Relaxed structures from a DFT study of atomic C adsorbed on Al-terminated Ni2Al3(10-11)

They can include metastable forms and reference structures, such as a clean host or a free molecule. Learned potentials proposed many of the starting structures, and made any amorphous part.

A slab (Al60CNi30), relaxed in rev-vdW-DF2 with the first 50 atoms held:
91
Lattice="11.7163 0 0 -5.5533 10.3166 0 0 0 22.5" pbc="T T F"
Al 5.361 1.13 6
Al 1.908 3.193 6
Al -1.546 5.256 6
Al 6.716 7.32 6
Al 3.262 9.383 6
Al 2.685 0.572 6.107
Al 8.154 1.882 6.054
Al -0.769 2.635 6.107
Al 4.7 3.946 6.054
Al 7.493 4.698 6.107
Al 1.246 6.009 6.054
Al 4.039 6.762 6.107
Al -2.208 8.072 6.054
Al 0.585 8.825 6.107
Al 6.055 10.136 6.054
Ni 9.837 0.777 7.418
Ni 6.383 2.841 7.418
Ni 2.929 4.904 7.418
Ni -0.524 6.967 7.418
Ni -3.978 9.031 7.418
Ni 7.162 0.221 7.528
Ni 3.708 2.284 7.528
Ni 0.254 4.348 7.528
Ni -3.2 6.411 7.528
Ni 5.063 8.474 7.528
Al 2.598 0.427 8.839
Al -0.856 2.49 8.839
Al 7.407 4.553 8.839
Al 3.953 6.617 8.839
Al 0.499 8.68 8.839
Al 5.391 1.179 8.892
Al 8.184 1.932 8.946
Al 1.937 3.243 8.892
Al 4.73 3.995 8.946
Al -1.517 5.306 8.892
Al 1.276 6.059 8.946
Al 6.746 7.369 8.892
Al -2.178 8.122 8.946
Al 3.292 9.433 8.892
Al 6.085 10.185 8.946
Ni 7.074 0.074 10.257
Ni 3.62 2.138 10.257
Ni 0.166 4.201 10.257
Ni -3.287 6.264 10.257
Ni 4.975 8.328 10.257
Ni 0.945 1.582 10.366
Ni 9.207 3.645 10.366
Ni 5.753 5.708 10.366
Ni 2.299 7.771 10.366
Ni -1.155 9.835 10.366
Al 4.654 3.863 11.64
Al 1.199 5.91 11.64
Al -2.272 7.984 11.639
Al 6.004 10.056 11.64
Al 2.602 0.446 11.705
Al 8.102 1.794 11.659
Al -0.837 2.515 11.71
Al 7.42 4.582 11.71
Al 3.968 6.629 11.705
Al 0.514 8.705 11.713
Al 5.403 1.228 11.778
Al 1.966 3.275 11.772
Al -1.493 5.345 11.766
Al 6.76 7.41 11.772
Al 3.329 9.466 11.778
Ni 9.908 0.882 13.224
Ni 0.862 1.393 13.196
Ni 6.442 2.953 13.224
Ni 9.097 3.461 13.226
Ni 5.626 5.546 13.196
Ni 2.187 7.562 13.154
Ni -1.286 9.637 13.154
Ni 3.004 4.959 13.273
Ni -0.48 7.042 13.287
Ni -3.965 9.122 13.273
Al 4.585 3.638 14.434
Al 1.11 5.727 14.418
Al -2.391 7.819 14.418
Al 5.838 9.887 14.433
Al 2.775 0.619 14.465
Al 5.469 1.053 14.491
Al 8.027 1.669 14.491
Al -0.715 2.674 14.474
Al 1.926 3.151 14.479
Al 7.502 4.764 14.474
Al -1.56 5.234 14.479
Al 4.038 6.864 14.465
Al 6.67 7.317 14.479
Al 0.593 8.838 14.473
Al 3.143 9.441 14.491
C 7.083 0.089 15.181

A slab (Al60CNi30), relaxed in rev-vdW-DF2 with the first 50 atoms held:
91
Lattice="11.7163 0 0 -5.5533 10.3166 0 0 0 22.5" pbc="T T F"
Al 5.361 1.13 6
Al 1.908 3.193 6
Al -1.546 5.256 6
Al 6.716 7.32 6
Al 3.262 9.383 6
Al 2.685 0.572 6.107
Al 8.154 1.882 6.054
Al -0.769 2.635 6.107
Al 4.7 3.946 6.054
Al 7.493 4.698 6.107
Al 1.246 6.009 6.054
Al 4.039 6.762 6.107
Al -2.208 8.072 6.054
Al 0.585 8.825 6.107
Al 6.055 10.136 6.054
Ni 9.837 0.777 7.418
Ni 6.383 2.841 7.418
Ni 2.929 4.904 7.418
Ni -0.524 6.967 7.418
Ni -3.978 9.031 7.418
Ni 7.162 0.221 7.528
Ni 3.708 2.284 7.528
Ni 0.254 4.348 7.528
Ni -3.2 6.411 7.528
Ni 5.063 8.474 7.528
Al 2.598 0.427 8.839
Al -0.856 2.49 8.839
Al 7.407 4.553 8.839
Al 3.953 6.617 8.839
Al 0.499 8.68 8.839
Al 5.391 1.179 8.892
Al 8.184 1.932 8.946
Al 1.937 3.243 8.892
Al 4.73 3.995 8.946
Al -1.517 5.306 8.892
Al 1.276 6.059 8.946
Al 6.746 7.369 8.892
Al -2.178 8.122 8.946
Al 3.292 9.433 8.892
Al 6.085 10.185 8.946
Ni 7.074 0.074 10.257
Ni 3.62 2.138 10.257
Ni 0.166 4.201 10.257
Ni -3.287 6.264 10.257
Ni 4.975 8.328 10.257
Ni 0.945 1.582 10.366
Ni 9.207 3.645 10.366
Ni 5.753 5.708 10.366
Ni 2.299 7.771 10.366
Ni -1.155 9.835 10.366
Al 4.661 3.868 11.638
Al 6.005 10.064 11.638
Al 2.594 0.44 11.704
Al 8.077 1.753 11.675
Al -0.801 2.518 11.728
Al 7.406 4.616 11.729
Al 1.204 5.923 11.66
Al 3.966 6.619 11.704
Al -2.263 7.994 11.66
Al 0.522 8.719 11.745
Al 5.388 1.223 11.758
Al 1.982 3.28 11.782
Al -1.484 5.361 11.755
Al 6.756 7.426 11.783
Al 3.332 9.45 11.757
Ni 9.112 3.487 12.956
Ni 9.868 0.84 13.212
Ni 6.424 2.897 13.213
Ni 2.193 7.596 13.219
Ni -1.259 9.658 13.218
Ni 0.805 1.39 13.281
Ni 3.007 5.002 13.275
Ni 5.651 5.495 13.28
Ni -0.486 7.031 13.274
Ni -3.929 9.145 13.275
Al 2.804 0.751 14.435
Al 5.554 1.04 14.445
Al 4.481 3.531 14.371
Al 4.142 6.953 14.434
Al 3.092 9.511 14.445
Al 5.793 9.746 14.371
Al 1.779 3.24 14.49
Al -1.546 5.26 14.519
Al 1.116 5.768 14.461
Al 6.82 7.229 14.49
Al -2.357 7.845 14.461
Al 8.179 1.923 14.588
Al -0.864 2.614 14.561
Al 7.518 4.603 14.562
Al 0.556 8.775 14.562
C 9.199 3.632 15.125
